First-principles data

Q: What does GFN1-xTB (tight binding) give for LiTi3S6 in P-3m1 (remark: doubtful: it relaxed to a cell whose proportions differ from the given one's by over 8%)?
A: The density of states within about 0.4 eV of the Fermi level is 0.818 states/eV per atom.

Task: estimate the PBE+D3(BJ) result for tetragonal Ba3BiGaO2Sr3 in P-4m2, No. 115.
Answer: density of states within about 0.4 eV of the Fermi level 0.317 states/eV per atom

Task: estimate the DFT-PBEsol result for rock salt tin antimonide in Fm-3m, No. 225.
Answer: density of states within about 0.4 eV of the Fermi level 0.468 states/eV per atom

Task: estimate the WC result for orthorhombic CuPdSn8 in C222, No. 21.
Answer: density of states within about 0.4 eV of the Fermi level 0.412 states/eV per atom

Task: estimate the DFT-r2SCAN result for orthorhombic PdPt3Si4 in Pmc2_1, No. 26.
Answer: density of states within about 0.4 eV of the Fermi level 0.239 states/eV per atom

Q: What does DFT-PBEsol give for TiNbN2 in I41/amd?
A: The density of states within about 0.4 eV of the Fermi level is 0.456 states/eV per atom.

Q: What does DFT (LDA) give for neutral B_i in tetragonal iron mononitride in I-4m2, No. 119 (under +2.4% of biaxial strain in the (001) plane, 32-atom cell)?
A: The density of states within about 0.4 eV of the Fermi level is 0.476 states/eV per atom.

Task: estimate the DFT (LDA) result for Li_Ni in cubic AgNi2Sn in Fm-3m, No. 225 (1 in 16).
Answer: density of states within about 0.4 eV of the Fermi level 0.565 states/eV per atom

Task: estimate the LAK result for orthorhombic CoNi3Si8 in Pmmm, No. 47.
Answer: density of states within about 0.4 eV of the Fermi level 0.141 states/eV per atom

Q: What does DFT-PBEsol give for Mn3CoIr2Ge6 in Cmmm?
A: The density of states within about 0.4 eV of the Fermi level is 0.597 states/eV per atom, the spin polarisation near the Fermi level is -3.16 % and the largest spin moment on one atom is 1.860 μB.

Task: estimate the AM05 result for Zr_Nb (site 1 of 2) in hexagonal AlCHfNb in P-6m2, No. 187 (25% Zr).
Answer: density of states within about 0.4 eV of the Fermi level 0.341 states/eV per atom

Task: estimate the PBE+D3(BJ) result for As_Se (site 7 of 7) in trigonal Pt3S3Se7Zr2 in P3m1, No. 156 (4.76% As).
Answer: density of states within about 0.4 eV of the Fermi level 0.194 states/eV per atom